r2SCAN meta-GGA run on CaSrSn2Se6 in P4/mmm finished: density ρ = 4.782 g/cm^3, average nearest-neighbor distance = 2.834 angstrom, unit cell dimension a = 5.238 angstrom, c-axis lattice parameter = 10.62 angstrom, shortest distance between tin and a neighbouring atom = 2.624 angstrom